First-principles data

r²SCAN+rVV10 gives NpLa2Tl3Te6 in C2/m, No. 12 a volume of 36.8 Å³/atom.

r²SCAN+U+rVV10 predicts that HfFeCl6 in C2/c, No. 15 has a mean spins with what they induce (Fe) of 4 μB.

r²SCAN predicts that SrIrIn5 in P4/mmm has an absorption of a small sphere in water (400 to 700 nm) of 17 μm²/μm³ and an absorption of a small sphere in water (700 to 1350 nm) of 4.0 μm²/μm³.

r²SCAN+rVV10 gives Ce5LiTe8 in C2, No. 5 a net magnetic moment of 0.07 μB/atom.